DFT results

Ni3PdPt2 [P3m1, trigonal] by HSE12 → electronic density of states near the Fermi level (within about 0.2 eV) 0.293 states/eV per atom, degree of spin polarisation around E_F -22.81 %, maximum spin magnetic moment on a single atom 1.470 μB
C4MoV3 [P4/mmm, tetragonal], on the lattice of V3CrC4 by HSEsol → electronic density of states near the Fermi level (within about 0.2 eV) 0.381 states/eV per atom, G_VRH 306.2 GPa, VRH Young's modulus 757.1 GPa, elastic modulus C11 882.3 GPa, elastic modulus C12 365.2 GPa, elastic modulus C13 195.9 GPa
CuGaMgPt [F-43m, cubic] by WC → electronic density of states near the Fermi level (within about 0.2 eV) 0.301 states/eV per atom, mean Fermi velocity ⟨v_F⟩ 10.60 10⁵ m/s
AgCo8 [I4/mmm, tetragonal] by DFT-LDA → electronic density of states near the Fermi level (within about 0.2 eV) 1.031 states/eV per atom, degree of spin polarisation around E_F -66.14 %, maximum spin magnetic moment on a single atom 1.600 μB
Au2SnBi [P-6m2] by rMS-RPBEl (remark: doubtful: the average over energy may be far from the value at the Fermi level itself, and can even change the other way) → electronic density of states near the Fermi level (within about 0.2 eV) 0.408 states/eV per atom
CoOsV6 [Pm-3, cubic] by BEEF-vdW → electronic density of states near the Fermi level (within about 0.2 eV) 0.896 states/eV per atom
Co2FeNi4Pt [Pmmm, orthorhombic] by BLYP → electronic density of states near the Fermi level (within about 0.2 eV) 1.073 states/eV per atom, degree of spin polarisation around E_F -69.27 %, maximum spin magnetic moment on a single atom 2.761 μB
AgAl6CuNi2 [P3m1, trigonal], +4.5% shear strain between [0001] and [11-20] by r2SCAN meta-GGA → electronic density of states near the Fermi level (within about 0.2 eV) 0.195 states/eV per atom, E_strained − E_unstrained 7.419 meV/atom, shear stress τ 3.642 GPa
CaGa3Li [I-4m2, tetragonal] by OFR2 → electronic density of states near the Fermi level (within about 0.2 eV) 0.347 states/eV per atom
Sc2ZnCoGa4 [Amm2] by DFT (PBEsol) → electronic density of states near the Fermi level (within about 0.2 eV) 0.393 states/eV per atom
Se4Sn2Te2Ti [C2/m, monoclinic], -3% biaxial strain in the (001) plane by DFT-LDA → electronic density of states near the Fermi level (within about 0.2 eV) 0.588 states/eV per atom
ZrNb2Ti3Ge2Si [Amm2], +1.2% biaxial strain in the (010) plane by DFT (PBEsol) → electronic density of states near the Fermi level (within about 0.2 eV) 0.351 states/eV per atom, E_strained − E_unstrained 4.254 meV/atom, direction-averaged in-plane stress σ_ip (positive for tension) 3.438 GPa
GaNi5P [P4/mmm, tetragonal], on the lattice of Pd5GaP by HSE06 hybrid DFT → electronic density of states near the Fermi level (within about 0.2 eV) 0.152 states/eV per atom, G_VRH 32.76 GPa, VRH Young's modulus 72.53 GPa, elastic modulus C11 78.49 GPa, elastic modulus C12 30.52 GPa, elastic modulus C13 0.11 GPa
As4BeSi2Sn [I-4, tetragonal] by DFT-LDA → electronic density of states near the Fermi level (within about 0.2 eV) 0.519 states/eV per atom
O6RuSr3 [C2/m, monoclinic] by TM → electronic density of states near the Fermi level (within about 0.2 eV) 0.454 states/eV per atom, degree of spin polarisation around E_F 99.77 %, maximum spin magnetic moment on a single atom 1.340 μB
A15 V3Sn [Pm-3n] by HSE06 hybrid DFT → electronic density of states near the Fermi level (within about 0.2 eV) 0.806 states/eV per atom
Al6TiW2 [C222, orthorhombic], at 12 GPa by vdW-DF → electronic density of states near the Fermi level (within about 0.2 eV) 0.775 states/eV per atom
NiPt2 [Cmmm] by SCAN → electronic density of states near the Fermi level (within about 0.2 eV) 1.076 states/eV per atom, degree of spin polarisation around E_F -45.58 %, maximum spin magnetic moment on a single atom 1.044 μB
AlFe7 [Fm-3m, cubic] by r2SCAN meta-GGA → electronic density of states near the Fermi level (within about 0.2 eV) 0.608 states/eV per atom, degree of spin polarisation around E_F -62.86 %, maximum spin magnetic moment on a single atom 2.941 μB
Ni7V2 [C2/m, monoclinic], on the lattice of Ta2Ni7 by DFT (PBEsol) → electronic density of states near the Fermi level (within about 0.2 eV) 1.121 states/eV per atom
NiPdSn8 [C222, orthorhombic] by HSE06 hybrid DFT (remark: doubtful) → electronic density of states near the Fermi level (within about 0.2 eV) 0.276 states/eV per atom
fluorite-type H2La [Fm-3m, cubic] by HSEsol → electronic density of states near the Fermi level (within about 0.2 eV) 0.243 states/eV per atom, mean Fermi velocity ⟨v_F⟩ 6.573 10⁵ m/s, G_VRH 37.34 GPa, VRH Young's modulus 94.95 GPa, elastic modulus C11 97.57 GPa, elastic modulus C12 55.12 GPa
Sr2Pd4As3Pb [P-4m2], -2.25% biaxial strain in the (110) plane by r2SCAN meta-GGA → electronic density of states near the Fermi level (within about 0.2 eV) 0.513 states/eV per atom, direction-averaged in-plane stress σ_ip (positive for tension) -2.523 GPa
Co2FeRuY4 [Pm, monoclinic], -0.75% biaxial strain in the (010) plane by DFT (PBEsol) → electronic density of states near the Fermi level (within about 0.2 eV) 0.968 states/eV per atom, degree of spin polarisation around E_F -31.92 %, maximum spin magnetic moment on a single atom 1.269 μB, E_strained − E_unstrained 0.883 meV/atom, direction-averaged in-plane stress σ_ip (positive for tension) -0.961 GPa